Simulation summary

monoclinic Zn4Cd2Mg6Te3S9 (No. 6) / MACE-MPA-0 (machine-learned potential) / formation energy from the elements -0.90 eV atom⁻¹
orthorhombic AgCNS / r2SCAN meta-GGA / formation energy from the elements 0.17 eV atom⁻¹ [measured: AgCNS (C2/c): formation enthalpy 21 kcal/mol]